crystal  system  functional  remark  zinc-67 nuclear quadrupole coupling constant (NQCC) [MHz]  spin-up minus spin-down electron count in the atom's Voronoi cell [electrons]
B4 zinc(II) oxide  lithium-sulfur pair (Li(Zn)–S(O)), charge 0, spin 1/2, about Cs symmetry, nucleus: Zn with 3 O at 1.93 to 1.95 Å and 1 S at 2.30 Å, 2.3 Å from the atom with the most spin  PBEsol on HSE06 geometries  this charge is never the stable one  15.9  0.015